Computed values

According to DFT-r2SCAN, Al3NbO14Si2Sr3 (P321) has a √⟨u²⟩ per Cartesian component for Sr at 0 K of 0.040 Å, a √⟨u²⟩ per Cartesian component for Al at 0 K of 0.044 Å, a √⟨u²⟩ per Cartesian component for Nb at 0 K of 0.033 Å, a √⟨u²⟩ per Cartesian component for Si at 0 K of 0.042 Å and a √⟨u²⟩ per Cartesian component for O at 0 K of 0.058 Å. According to DFT-r2SCAN, CuBS2 (P21) (at 300 K) has a frequency ω at which the normalized cumulative κL reaches 50% of 46 cm-1 and a frequency ω at which the normalized cumulative κL reaches 90% of 130 cm-1. According to DFT-r2SCAN, Sr2PN3 (Cmce) has a mean phonon frequency ⟨ω⟩ for Sr atoms of 145 cm-1, a mean phonon frequency ⟨ω⟩ for P atoms of 529 cm-1 and a mean phonon frequency ⟨ω⟩ for N atoms of 523 cm-1. According to r²SCAN+rVV10, Ag3CsHo2Te5 (Cmcm) has a maximum phonon wavenumber of 155 cm-1, a frequency of the highest longitudinal optical (LO) mode at the Γ point of 155 cm-1, a first moment of the normalized phonon density of states of 89 cm-1, a Debye temperature from the mean phonon frequency of 172 K, a maximum phonon gap width Δω_max of 0 cm-1 and an E_ZPE of 16.6 meV/atom. According to DFT-r2SCAN, Ba2In2O5 (Pmm2) has an optical dielectric constant of 4.39, a phonon contribution to the static permittivity of 12.0, an index of refraction (n) of 2.10, an optical birefringence of 0.130, a R (below Eg) of 0.125 and an electronic polarisability of 19.1 Å³ per formula unit. At the DFT-r2SCAN level, InLaRh (P-62m) shows an electrical resistivity at 300 K of 95 uOhm cm. At the DFT-r2SCAN level, Ba2O6SnZr (Fm-3m) shows an atomic volume of 14 Å³ per atom. According to DFT-r2SCAN, CdC7H2O6·3H2O (P1) (remark: signs depend on the cell's orientation) has a piezoelectric strain constant d31 of 11.7 pC/N, a piezoelectric strain constant d32 of 0.8 pC/N, a piezoelectric strain constant d33 of -10.3 pC/N, a piezoelectric strain constant d34 of 14.3 pC/N, a piezoelectric strain constant d35 of -3.2 pC/N and a piezoelectric strain constant d36 of -1.1 pC/N.